Computed values

At the PET-MAD, harmonic, on a structure that the potential relaxed and DFT didn't level, ZnScN [P4/nmm] shows a lowest Γ-point optical phonon frequency from a machine-learned potential (negative if imaginary) of 15 1/cm, a MLIP highest zone-center phonon frequency without the non-analytical correction of 623 1/cm, a lowest vibrational wavenumber among modes that double the unit cell (machine-learned force field, negative when imaginary) of -65 1/cm, a frequency of the most unstable phonon mode with a machine-learned interatomic potential (negative, or 0 if all modes are stable) of -65 1/cm and a MLIP maximum phonon frequency of 642 1/cm.

At the PET-MAD, harmonic, on a structure that the potential relaxed and DFT didn't level, La2PdAg2Bi4 [P4/nmm] shows a lowest Γ-point optical phonon frequency from a machine-learned potential (negative if imaginary) of -5 1/cm, a MLIP highest zone-center phonon frequency without the non-analytical correction of 160 1/cm, a lowest vibrational wavenumber among modes that double the unit cell (machine-learned force field, negative when imaginary) of -11 1/cm, a frequency of the most unstable phonon mode with a machine-learned interatomic potential (negative, or 0 if all modes are stable) of -11 1/cm and a MLIP maximum phonon frequency of 160 1/cm.

According to PET-OMat, harmonic, on a structure that the potential relaxed and DFT didn't, Ba2CaMnSe4 [P21/m, #11] has a lowest Γ-point optical phonon frequency from a machine-learned potential (negative if imaginary) of 44 1/cm, a MLIP highest zone-center phonon frequency without the non-analytical correction of 234 1/cm, a lowest vibrational wavenumber among modes that double the unit cell (machine-learned force field, negative when imaginary) of 26 1/cm, a frequency of the most unstable phonon mode with a machine-learned interatomic potential (negative, or 0 if all modes are stable) of 0 1/cm, a MLIP maximum phonon frequency of 240 1/cm and an average phonon frequency from a machine-learning interatomic potential of 118 1/cm.

At the PET-MAD, harmonic, on a structure that the potential relaxed and DFT didn't level, O5TiZn3 [Pmn21, #31] shows a lowest Γ-point optical phonon frequency from a machine-learned potential (negative if imaginary) of -114 1/cm, a MLIP highest zone-center phonon frequency without the non-analytical correction of 721 1/cm, a lowest vibrational wavenumber among modes that double the unit cell (machine-learned force field, negative when imaginary) of -114 1/cm, a frequency of the most unstable phonon mode with a machine-learned interatomic potential (negative, or 0 if all modes are stable) of -114 1/cm and a MLIP maximum phonon frequency of 745 1/cm.

According to PET-MAD, harmonic, on a structure that the potential relaxed and DFT didn't, In3P2 [Cmc21] has a lowest Γ-point optical phonon frequency from a machine-learned potential (negative if imaginary) of -4 1/cm, a MLIP highest zone-center phonon frequency without the non-analytical correction of 338 1/cm, a lowest vibrational wavenumber among modes that double the unit cell (machine-learned force field, negative when imaginary) of -7 1/cm, a frequency of the most unstable phonon mode with a machine-learned interatomic potential (negative, or 0 if all modes are stable) of -7 1/cm and a MLIP maximum phonon frequency of 338 1/cm.

According to PET-MAD, harmonic, on a structure that the potential relaxed and DFT didn't, As4La2Sr3 [C2/m, #12] has a lowest Γ-point optical phonon frequency from a machine-learned potential (negative if imaginary) of 7 1/cm, a MLIP highest zone-center phonon frequency without the non-analytical correction of 196 1/cm, a lowest vibrational wavenumber among modes that double the unit cell (machine-learned force field, negative when imaginary) of 3 1/cm, a frequency of the most unstable phonon mode with a machine-learned interatomic potential (negative, or 0 if all modes are stable) of 0 1/cm, a MLIP maximum phonon frequency of 213 1/cm and an average phonon frequency from a machine-learning interatomic potential of 116 1/cm.

According to PET-OMat, harmonic, on a structure that the potential relaxed and DFT didn't, Ba2MnF7 [C2/c] has a lowest Γ-point optical phonon frequency from a machine-learned potential (negative if imaginary) of 50 1/cm, a MLIP highest zone-center phonon frequency without the non-analytical correction of 601 1/cm, a lowest vibrational wavenumber among modes that double the unit cell (machine-learned force field, negative when imaginary) of 14 1/cm, a frequency of the most unstable phonon mode with a machine-learned interatomic potential (negative, or 0 if all modes are stable) of 0 1/cm, a MLIP maximum phonon frequency of 651 1/cm and an average phonon frequency from a machine-learning interatomic potential of 216 1/cm.

According to PET-OMat, harmonic, on a structure that the potential relaxed and DFT didn't, Sr3VO5 [P4/ncc] has a lowest Γ-point optical phonon frequency from a machine-learned potential (negative if imaginary) of 42 1/cm, a MLIP highest zone-center phonon frequency without the non-analytical correction of 794 1/cm, a lowest vibrational wavenumber among modes that double the unit cell (machine-learned force field, negative when imaginary) of 37 1/cm, a frequency of the most unstable phonon mode with a machine-learned interatomic potential (negative, or 0 if all modes are stable) of 0 1/cm, a MLIP maximum phonon frequency of 794 1/cm and an average phonon frequency from a machine-learning interatomic potential of 267 1/cm.

At the PET-MAD, harmonic, on a structure that the potential relaxed and DFT didn't level, Ba2P4SiTi [Fddd, #70] shows a lowest Γ-point optical phonon frequency from a machine-learned potential (negative if imaginary) of 33 1/cm, a MLIP highest zone-center phonon frequency without the non-analytical correction of 487 1/cm, a lowest vibrational wavenumber among modes that double the unit cell (machine-learned force field, negative when imaginary) of 27 1/cm, a frequency of the most unstable phonon mode with a machine-learned interatomic potential (negative, or 0 if all modes are stable) of 0 1/cm, a MLIP maximum phonon frequency of 496 1/cm and an average phonon frequency from a machine-learning interatomic potential of 211 1/cm.

At the a learned potential, harmonic, on a structure that the potential relaxed and DFT didn't level, As4BaPdTi2 [P-1, #2] shows a lowest Γ-point optical phonon frequency from a machine-learned potential (negative if imaginary) of 23 1/cm, a MLIP highest zone-center phonon frequency without the non-analytical correction of 293 1/cm, a lowest vibrational wavenumber among modes that double the unit cell (machine-learned force field, negative when imaginary) of 12 1/cm, a frequency of the most unstable phonon mode with a machine-learned interatomic potential (negative, or 0 if all modes are stable) of 0 1/cm, a MLIP maximum phonon frequency of 293 1/cm and an average phonon frequency from a machine-learning interatomic potential of 159 1/cm.

At the PET-MAD, harmonic, on a structure that the potential relaxed and DFT didn't level, C3PY5 [Pbam, #55] shows a lowest Γ-point optical phonon frequency from a machine-learned potential (negative if imaginary) of 56 1/cm, a MLIP highest zone-center phonon frequency without the non-analytical correction of 544 1/cm, a lowest vibrational wavenumber among modes that double the unit cell (machine-learned force field, negative when imaginary) of 33 1/cm, a frequency of the most unstable phonon mode with a machine-learned interatomic potential (negative, or 0 if all modes are stable) of 0 1/cm, a MLIP maximum phonon frequency of 544 1/cm and an average phonon frequency from a machine-learning interatomic potential of 236 1/cm.

According to PET-MAD, harmonic, on a structure that the potential relaxed and DFT didn't, GeHf6 [Cm, #8] has a lowest Γ-point optical phonon frequency from a machine-learned potential (negative if imaginary) of -12 1/cm, a MLIP highest zone-center phonon frequency without the non-analytical correction of 220 1/cm, a lowest vibrational wavenumber among modes that double the unit cell (machine-learned force field, negative when imaginary) of -30 1/cm, a frequency of the most unstable phonon mode with a machine-learned interatomic potential (negative, or 0 if all modes are stable) of -30 1/cm and a MLIP maximum phonon frequency of 221 1/cm.

At the PET-OMat, harmonic, on a structure that the potential relaxed and DFT didn't level, NiO7W2 [P-1, #2] shows a lowest Γ-point optical phonon frequency from a machine-learned potential (negative if imaginary) of 35 1/cm, a MLIP highest zone-center phonon frequency without the non-analytical correction of 994 1/cm, a lowest vibrational wavenumber among modes that double the unit cell (machine-learned force field, negative when imaginary) of 18 1/cm, a frequency of the most unstable phonon mode with a machine-learned interatomic potential (negative, or 0 if all modes are stable) of 0 1/cm, a MLIP maximum phonon frequency of 997 1/cm and an average phonon frequency from a machine-learning interatomic potential of 382 1/cm.

According to PET-OMat, harmonic, on a structure that the potential relaxed and DFT didn't, GeScV2 [Cmcm, #63] has a lowest Γ-point optical phonon frequency from a machine-learned potential (negative if imaginary) of 28 1/cm, a MLIP highest zone-center phonon frequency without the non-analytical correction of 299 1/cm, a lowest vibrational wavenumber among modes that double the unit cell (machine-learned force field, negative when imaginary) of 11 1/cm, a frequency of the most unstable phonon mode with a machine-learned interatomic potential (negative, or 0 if all modes are stable) of 0 1/cm, a MLIP maximum phonon frequency of 299 1/cm and an average phonon frequency from a machine-learning interatomic potential of 193 1/cm.

At the PET-MAD, harmonic, on a structure that the potential relaxed and DFT didn't level, CuGaP [Pmm2, #25] shows a lowest Γ-point optical phonon frequency from a machine-learned potential (negative if imaginary) of 13 1/cm, a MLIP highest zone-center phonon frequency without the non-analytical correction of 395 1/cm, a lowest vibrational wavenumber among modes that double the unit cell (machine-learned force field, negative when imaginary) of 6 1/cm, a frequency of the most unstable phonon mode with a machine-learned interatomic potential (negative, or 0 if all modes are stable) of 0 1/cm, a MLIP maximum phonon frequency of 395 1/cm and an average phonon frequency from a machine-learning interatomic potential of 213 1/cm.

At the PET-MAD, harmonic, on a structure that the potential relaxed and DFT didn't level, N2Nb [C2/m, #12] shows a lowest Γ-point optical phonon frequency from a machine-learned potential (negative if imaginary) of 144 1/cm, a MLIP highest zone-center phonon frequency without the non-analytical correction of 1036 1/cm, a lowest vibrational wavenumber among modes that double the unit cell (machine-learned force field, negative when imaginary) of 112 1/cm, a frequency of the most unstable phonon mode with a machine-learned interatomic potential (negative, or 0 if all modes are stable) of 0 1/cm, a MLIP maximum phonon frequency of 1036 1/cm and an average phonon frequency from a machine-learning interatomic potential of 426 1/cm.